| formula | space group | method | result |
|---|---|---|---|
| CuZn2GaO4 | Pmn21 | DFT-r2SCAN | magnetization M 0.00 μB/atom |
| hexagonal ZnS (0001)A [4H polytype] deposited on trigonal AgScSe$_{2}$ (10$\bar{1}$0) | - | r2SCAN+rVV10 with HSE06 band edges | hole barrier from ZnS into AgScSe$_{2}$ -1.74 eV; electron barrier from AgScSe$_{2}$ into ZnS 0.352 eV |